First-principles data

At the transition-state theory on r²SCAN+rVV10 level, H2 adsorbed on Ru(cymene)(chd)-dosed a-TiO2, 4.1 OH/nm², i.e. O-H* + Ru(cymene)(chd) → O-Ru(cymene)(chd·H)* (1.46 nm² cell, gas at 10 Pa) (remark: not checked against measurements; one patch of a glass that a learned potential made) shows a log10 of the fractional coverage of physisorbed or chemisorbed intact molecules in equilibrium with the gas at 250 °C, not counting reactions of -7.9.
According to transition-state theory on ωB97M-V//r²SCAN+rVV10, tricarbonyl(trimethylenemethane)ruthenium adsorbed on OH-terminated α-cristobalite SiO2(101) (single silanols, 4.9 OH/nm²) (1.63 nm² cell, gas at 10 Pa) (remark: not checked against measurements) has a log10 of the fractional coverage of physisorbed or chemisorbed intact molecules in equilibrium with the gas at 250 °C, not counting reactions of -7.9.
At the transition-state theory on optB88-vdW//r²SCAN+rVV10 level, HfCl4 adsorbed on a full inhibitor layer of butanethiol (bound by BuSH → C4H9S* + ½ H2; 5.3 per nm²) on W(110)-(2×1)-O (0.5 ML, threefold hollow sites) (1.70 nm² cell, gas at 10 Pa) (remark: not checked against measurements; with estimated vibrations) shows a log10 of the fractional coverage of physisorbed or chemisorbed intact molecules in equilibrium with the gas at 250 °C, not counting reactions of -8.6.
At the transition-state theory on rev-vdW-DF2//r²SCAN+rVV10 level, HfCl4 adsorbed on a full inhibitor layer of 1,2-ethanedithiol (bound by ethanedithiol → C2H5S2* + ½ H2; 3.2 per nm²), less one molecule per cell, on clean ruthenium (0001) surface (1.57 nm² cell, gas at 10 Pa) (remark: not checked against measurements; with estimated vibrations) shows a log10 of the fractional coverage of physisorbed or chemisorbed intact molecules in equilibrium with the gas at 250 °C, not counting reactions of 0.0.
According to transition-state theory on HSE06-D3(BJ)//r²SCAN+rVV10, tetrakis(dimethylamido)hafnium adsorbed on a full inhibitor layer of butyltrihydroxysilane (bound by Si(nBu)(OH)3 + OH* → SiC4H11O3* + H2O; 4.2 per nm²), less one molecule per cell, on amorphous HfO2 with 6.7×10¹⁴ OH/cm² (1.19 nm² cell, gas at 10 Pa) (remark: not checked against measurements; one patch of a glass that a learned potential made; the reference layer relaxed to a lower form; with estimated vibrations) has a log10 of the fractional coverage of physisorbed or chemisorbed intact molecules in equilibrium with the gas at 250 °C, not counting reactions of -6.7.
At the transition-state theory on optB88-vdW//r²SCAN+rVV10 level, HfCl4 adsorbed on a full inhibitor layer of pinacolborane (bound by HBpin → BC6H12O2* + ½ H2; 2.7 per nm²), less one molecule per cell, on bare Cu(111) (1.48 nm² cell, gas at 10 Pa) (remark: not checked against measurements; the inhibitors move aside, over an unknown barrier; with estimated vibrations) shows a log10 of the fractional coverage of physisorbed or chemisorbed intact molecules in equilibrium with the gas at 250 °C, not counting reactions of -0.8.
At the transition-state theory on rev-vdW-DF2//r²SCAN+rVV10 level, bis(ethylcyclopentadienyl)ruthenium adsorbed on a full inhibitor layer of 3-hexyne (bound by hexyne + H* → C6H11*; 3.1 per nm²), less one molecule per cell, on TiN(111), with a full layer of O in the places of the next N, and H on one O in three (1.62 nm² cell, gas at 10 Pa) (remark: not checked against measurements; with estimated vibrations) shows a log10 of the fractional coverage of physisorbed or chemisorbed intact molecules in equilibrium with the gas at 250 °C, not counting reactions of -10.4.
At the transition-state theory on rev-vdW-DF2//r²SCAN+rVV10 level, (cyclopentadienyl)tris(dimethylamido)hafnium adsorbed on hydroxylated rutile SnO2(110), with 4.7 terminal OH and 4.7 bridging OH per nm² (1.29 nm² cell, gas at 10 Pa) (remark: not checked against measurements; an electron probably moves on adsorption; sensitive to the slab's thickness) shows a log10 of the fractional coverage of physisorbed or chemisorbed intact molecules in equilibrium with the gas at 250 °C, not counting reactions of -7.9.
According to transition-state theory on optB88-vdW//r²SCAN+rVV10, tricarbonyl(1,3-cyclohexadiene)ruthenium adsorbed on disordered RuO2 layer on Ru(0001), with 3.8 OH per nm² (a model of ruthenium's native oxide) (1.57 nm² cell, gas at 10 Pa) (remark: not checked against measurements; a lower, reacted state exists; its electronic state is in doubt; one patch of a glass that a learned potential made) has a log10 of the fractional coverage of physisorbed or chemisorbed intact molecules in equilibrium with the gas at 250 °C, not counting reactions of -4.5.
According to transition-state theory on optB88-vdW//r²SCAN+rVV10, AlCl3 adsorbed on bare Mo(110) (1.12 nm² cell, gas at 10 Pa) (remark: not checked against measurements) has a log10 of the fractional coverage of physisorbed or chemisorbed intact molecules in equilibrium with the gas at 250 °C, not counting reactions of 0.0.
At the transition-state theory on r²SCAN+rVV10 level, HfCl4 adsorbed on a full inhibitor layer of butanethiol (bound by BuSH + NH2* → C4H9S* + NH3; 3.4 per nm²), less one molecule per cell, on NH2/H-terminated Si(100)-(2×1) (one of each per dimer, all NH2 on the same side of the dimer row) (1.18 nm² cell, gas at 10 Pa) (remark: not checked against measurements; with estimated vibrations) shows a log10 of the fractional coverage of physisorbed or chemisorbed intact molecules in equilibrium with the gas at 250 °C, not counting reactions of -0.7.
At the transition-state theory on HSE06-D3(BJ)//r²SCAN+rVV10 level, (cyclopentadienyl)tris(dimethylamido)hafnium adsorbed on amorphous Si3N4 with 4.3 NH2 and 4.3 NH per 100 Å² of surface (1.16 nm² cell, gas at 10 Pa) (remark: not checked against measurements; a lower, reacted state exists; one patch of a glass that a learned potential made; the slab has a lower form) shows a log10 of the fractional coverage of physisorbed or chemisorbed intact molecules in equilibrium with the gas at 250 °C, not counting reactions of -4.5.